Simulation summary

| crystal | case | method | remark | equilibrium charge state for any Fermi level position in the Si gap [e] |
|---|---|---|---|---|
| SiO2 on Si(110) | Si dangling bond (backed by three Si, a centre of the Pb family) with added H near the interface, d_int = 0.8 Å (in Si, from interface #2) | HSE06 | one site in one model; shallow levels aren't counted; a lower structure may be missing | 0.00 |